Computed values

strontium nickel antimonide (SrNi$_4$Sb$_2$) (I4/mcm, No. 140), carbon in an interstitial position (C$_{\mathrm{i}}$) by r2SCAN → binding energy of one added C atom -1.78 eV, volume that one added C atom takes up 19.3 Å³, change of the cell's net moment with one C atom added 0.00 μB
intermetallic LaPt$_4$ (P6/mmm, No. 191), carbon in an interstitial position (C$_{\mathrm{i}}$) by r2SCAN → binding energy of one added C atom -0.67 eV, volume that one added C atom takes up 8.1 Å³, change of the cell's net moment with one C atom added 0.00 μB
tungsten carbide (W$_{26}$C$_{27}$) (P-6m2, No. 187), carbon interstitial (C$_{\mathrm{i}}$) by r2SCAN → binding energy of one added C atom -1.21 eV, volume that one added C atom takes up 2.2 Å³, change of the cell's net moment with one C atom added 0.00 μB
Mg4Rh3Pt9 (Pm-3m), interstitial C by r2SCAN → binding energy of one added C atom 0.97 eV, volume that one added C atom takes up 6.9 Å³, change of the cell's net moment with one C atom added 0.00 μB
nickel beryllium germanide (Ni$_9$Be$_2$Ge$_4$) (I-42m, No. 121), carbon in an interstitial position (C$_{\mathrm{i}}$) by r2SCAN → binding energy of one added C atom -2.59 eV, volume that one added C atom takes up 11.0 Å³, change of the cell's net moment with one C atom added 0.00 μB
intermetallic CaLaPd$_6$ (P4/mmm, No. 123), carbon in an interstitial position (C$_{\mathrm{i}}$) by r2SCAN → binding energy of one added C atom 0.65 eV, volume that one added C atom takes up 4.6 Å³, change of the cell's net moment with one C atom added 0.00 μB
CaCu5-type LaNi$_5$ (P6/mmm, No. 191), carbon in an interstitial position (C$_{\mathrm{i}}$) by r2SCAN → binding energy of one added C atom -0.23 eV, volume that one added C atom takes up 12.5 Å³, change of the cell's net moment with one C atom added -1.7 μB
intermetallic Tm$_3$Ni$_6$Cu$_2$ (Im-3m, No. 229), carbon in an interstitial position (C$_{\mathrm{i}}$) by r2SCAN (remark: 4f moments left out) → binding energy of one added C atom 0.93 eV, volume that one added C atom takes up -2.7 Å³, change of the cell's net moment with one C atom added 0.00 μB
TaPd2 (Immm), interstitial C by r2SCAN → binding energy of one added C atom -1.07 eV, volume that one added C atom takes up 7.6 Å³, change of the cell's net moment with one C atom added 0.00 μB
Ni$_4$GeSi (Pmn2$_1$, No. 31), carbon in an interstitial position (C$_{\mathrm{i}}$) by revTPSS (remark: in a cell of 24 atoms) → binding energy of one added C atom -2.58 eV, volume that one added C atom takes up 8.0 Å³
intermetallic NiPt$_5$ (I4/mmm, No. 139), carbon in an interstitial position (C$_{\mathrm{i}}$) by r2SCAN → binding energy of one added C atom -0.55 eV, volume that one added C atom takes up 2.4 Å³, change of the cell's net moment with one C atom added -4.05 μB
intermetallic Zr$_9$Ta$_3$Pd$_{32}$Al$_{14}$ (R3m, No. 160), carbon in an interstitial position (C$_{\mathrm{i}}$) by r2SCAN → binding energy of one added C atom 2.07 eV, volume that one added C atom takes up -0.3 Å³, change of the cell's net moment with one C atom added 0.00 μB
intermetallic Mo$_3$Pd$_{25}$In$_4$ (Pm-3m, No. 221), carbon in an interstitial position (C$_{\mathrm{i}}$) by r2SCAN → binding energy of one added C atom -1.25 eV, volume that one added C atom takes up 9.9 Å³, change of the cell's net moment with one C atom added 2.03 μB
Ni$_{12}$Si$_3$As (Im-3m, No. 229), carbon in an interstitial position (C$_{\mathrm{i}}$) by r2SCAN → binding energy of one added C atom -1.83 eV, volume that one added C atom takes up 14.5 Å³, change of the cell's net moment with one C atom added 0.00 μB
intermetallic V$_3$Pd$_{25}$In$_4$ (Fm-3m, No. 225), carbon in an interstitial position (C$_{\mathrm{i}}$) by r2SCAN → binding energy of one added C atom 1.68 eV, volume that one added C atom takes up 1.7 Å³, change of the cell's net moment with one C atom added -2.78 μB
intermetallic Ni$_3$ZnGa$_2$ (P6/mmm, No. 191), carbon in an interstitial position (C$_{\mathrm{i}}$) by r2SCAN → binding energy of one added C atom -2.64 eV, volume that one added C atom takes up 8.0 Å³, change of the cell's net moment with one C atom added 0.00 μB
Nb$_6$Ni$_{16}$Ge$_3$As$_4$ (R-3m, No. 166), carbon in an interstitial position (C$_{\mathrm{i}}$) by r2SCAN → binding energy of one added C atom 2.62 eV, volume that one added C atom takes up 1.0 Å³, change of the cell's net moment with one C atom added 0.00 μB
Ni$_4$GeAs (Pmn2$_1$, No. 31), carbon in an interstitial position (C$_{\mathrm{i}}$) by r2SCAN → binding energy of one added C atom -2.45 eV, volume that one added C atom takes up 9.9 Å³, change of the cell's net moment with one C atom added 0.00 μB
ScCo3B2 (P6/mmm), interstitial C by r2SCAN → binding energy of one added C atom -1.08 eV, volume that one added C atom takes up 3.9 Å³, change of the cell's net moment with one C atom added 0.70 μB
nickel silicide (Ni$_3$Si$_2$) (Cmcm, No. 63), carbon in an interstitial position (C$_{\mathrm{i}}$) by r2SCAN → binding energy of one added C atom -2.58 eV, volume that one added C atom takes up 9.1 Å³, change of the cell's net moment with one C atom added 0.00 μB
thulium nickel arsenide (Tm$_2$Ni$_{12}$As$_7$) (P-6, No. 174), carbon in an interstitial position (C$_{\mathrm{i}}$) by r2SCAN (remark: 4f moments left out) → binding energy of one added C atom -2.27 eV, volume that one added C atom takes up 9.8 Å³, change of the cell's net moment with one C atom added 0.00 μB
G-phase Hf$_6$Pd$_{16}$Si$_7$, carbon in an interstitial position (C$_{\mathrm{i}}$) by LDA → binding energy of one added C atom 1.79 eV, volume that one added C atom takes up -0.3 Å³, change of the cell's net moment with one C atom added 0.00 μB
ScNi4Si (Cmmm), interstitial C by PBEsol → binding energy of one added C atom -1.60 eV, volume that one added C atom takes up 9.9 Å³, change of the cell's net moment with one C atom added 0.00 μB
Ho3Ni6Ga2 (Im-3m), interstitial C by r2SCAN (remark: 4f moments left out) → binding energy of one added C atom 0.53 eV, volume that one added C atom takes up -2.5 Å³, change of the cell's net moment with one C atom added 0.00 μB
magnesium nickel antimonide (MgNi$_4$Sb$_2$) (I4/mcm, No. 140), carbon in an interstitial position (C$_{\mathrm{i}}$) by r2SCAN → binding energy of one added C atom -1.28 eV, volume that one added C atom takes up 7.1 Å³, change of the cell's net moment with one C atom added 0.00 μB
Hf3TaPd5 (P4/nmm), interstitial C by r2SCAN → binding energy of one added C atom 0.74 eV, volume that one added C atom takes up 7.0 Å³, change of the cell's net moment with one C atom added 0.00 μB
YCo3Ga2 (Cmmm), interstitial C by r2SCAN → binding energy of one added C atom -0.68 eV, volume that one added C atom takes up 1.7 Å³, change of the cell's net moment with one C atom added 0.95 μB
intermetallic CeRhPd$_6$ (P4/mmm, No. 123), carbon in an interstitial position (C$_{\mathrm{i}}$) by r2SCAN → binding energy of one added C atom 0.11 eV, volume that one added C atom takes up 7.5 Å³, change of the cell's net moment with one C atom added -0.15 μB
Zr6Pd16Ga7 (Fm-3m), interstitial C by r2SCAN → binding energy of one added C atom 1.52 eV, volume that one added C atom takes up -1.3 Å³, change of the cell's net moment with one C atom added 0.00 μB
yttrium nickel arsenide (YNi$_4$As$_2$) (P4$_2$/mnm, No. 136), carbon in an interstitial position (C$_{\mathrm{i}}$) by r2SCAN → binding energy of one added C atom -2.11 eV, volume that one added C atom takes up 10.4 Å³, change of the cell's net moment with one C atom added 0.00 μB